compound & symmetry & method & remark & ΔH_mix relative to VS₂ (P42/mnm) and GeS₂ (P42/mnm) [meV atom⁻¹] \\
\hline
V₃GeS₈ & Immm & HSE06 hybrid DFT & doubtful: the cell and its end members may not have kept one structure & -118.8 \\